Rh<sub>2</sub>NiAl in Fm-3m, cubic, (110)-oriented surface, 4.2 Å film
functional: r2SCAN+SOC
E<sub>vac</sub> − E<sub>F</sub>: 4.76 eV

Pt<sub>3</sub>TeS<sub>2</sub>Se<sub>3</sub> in Cm, monoclinic, freestanding sheet, 1 layer
functional: r2SCAN
remark: doubtful
electron affinity χ: 4.19 eV

Ca<sub>2</sub>Pd<sub>4</sub>AgSb<sub>3</sub> in P-4m2, tetragonal
functional: vdW-DF3-opt1
N(E) within ~0.4 eV of E<sub>F</sub>: 0.453 states/eV per atom

Ga<sub>2</sub>BN<sub>2</sub>P in Imm2, orthorhombic
functional: r2SCAN+rVV10
conduction-band effective mass: 0.35 m0